Simulation summary

Within LDA, Mg4IrNiIn2 in P-6m2 is found to have an average DOS within approximately ±0.2 eV of the Fermi level of 0.528 states/eV per atom.

MoCu in Pmma was studied in HSE, where its average DOS within approximately ±0.2 eV of the Fermi level equals 0.517 states/eV per atom and its average band velocity magnitude at E_F equals 5.125 10⁵ m/s.

HfWSiGe in P2_1/m was studied in PBEsol+SOC, where its average DOS within approximately ±0.2 eV of the Fermi level equals 0.437 states/eV per atom.

Within r²SCAN, Mn4Pt2CuAg in C222 is found to have an average DOS within approximately ±0.2 eV of the Fermi level of 0.368 states/eV per atom and a largest on-site spin moment of 3.764 μB.

Mo5W4Al in P4/mmm was studied in GGA-PBEsol, where its average DOS within approximately ±0.2 eV of the Fermi level equals 0.683 states/eV per atom, its Hill-averaged shear modulus G_H equals 114.6 GPa, its aggregate Young's modulus Y (VRH) equals 300.2 GPa, its elastic constant C11 equals 460.3 GPa, its elastic constant C12 equals 170.7 GPa and its elastic constant C13 equals 180.5 GPa.

Ti2ZrSe4Te2 in P-3m1 (on the lattice of Hf2ZrSe4Te2) was studied in r²SCAN, where its average DOS within approximately ±0.2 eV of the Fermi level equals 0.276 states/eV per atom.

tetragonal diplatinum silicide ((100) plane strained biaxially by +3.6%) was studied in WC, where its average DOS within approximately ±0.2 eV of the Fermi level equals 0.257 states/eV per atom, its average band velocity magnitude at E_F equals 10.86 10⁵ m/s, its strain energy per atom equals 24.39 meV atom⁻¹ and its direction-averaged in-plane stress σ_ip (positive for tension) equals 6.229 GPa.

Within TPSS, Mo2Cu3Ni3 in P-6m2 (shear strain of +3.6% between the [0001] and [11-20] directions) is found to have an average DOS within approximately ±0.2 eV of the Fermi level of 1.298 states/eV per atom.

Ti4SnSiC2 in P-6m2 (+0.5% uniaxial strain along [11-20]) was studied in HSE, where its average DOS within approximately ±0.2 eV of the Fermi level equals 0.307 states/eV per atom, its strain energy per atom equals 0.310 meV atom⁻¹ and its tension-positive uniaxial stress equals 1.491 GPa.

A15 V3Pd in Pm-3n was studied in LDA, where its average DOS within approximately ±0.2 eV of the Fermi level equals 1.599 states/eV per atom.

Within GGA-PBEsol, BaNi2Sb2 in I4/mmm is found to have an average DOS within approximately ±0.2 eV of the Fermi level of 0.579 states/eV per atom.

TaNbPt3 in P4mm was studied in OFR2, where its average DOS within approximately ±0.2 eV of the Fermi level equals 0.542 states/eV per atom.

W2PtCo2Si4 in P3m1 was studied in HSE, where its average DOS within approximately ±0.2 eV of the Fermi level equals 0.277 states/eV per atom.

PbSi3 in Pmmn was studied in LDA, where its average DOS within approximately ±0.2 eV of the Fermi level equals 0.054 states/eV per atom.

TaAlGe in I4mm was studied in SCAN, where its average DOS within approximately ±0.2 eV of the Fermi level equals 0.762 states/eV per atom and its average band velocity magnitude at E_F equals 3.866 10⁵ m/s.

Bi5As4Te in Immm was studied in rSCAN, where its average DOS within approximately ±0.2 eV of the Fermi level equals 0.357 states/eV per atom.